Calculations on ordered W0.25Mo0.75Te2 (P-6m2, hexagonal) with rev-vdW-DF2 yield a volume of 25.4 Å³ per atom.